Computed values

| crystal | symmetry | case | measured | method | remark | result |
|---|---|---|---|---|---|---|
| (010) CaPbF4 surface | #11 | d_slab = 7.5 Å | - | DFT-PBEsol | - | surface formation energy 0.42 J/m2 |
| trigonal Te | P3221 | (0001) surface, 15.9 Å film | Te (A8, P3121): work function = 4.76 eV (photoelectric) | DFT-PBEsol | - | work function Φ 4.46 eV |
| delafossite CuYO2 | R-3m | (11-20) surface, 3.5 Å film | - | r2SCAN+rVV10 | doubtful: it includes the strain energy of another functional's geometry | surface formation energy 1.09 J/m2 |
| alpha-trigermanium tetranitride | - | neutral missing N atom (v_N) (site 4 of 4), supercell of 28 atoms, under nitrogen-rich conditions | - | PET-OMat-S (machine-learned potential) | - | defect formation enthalpy ΔH_f 2.43 eV |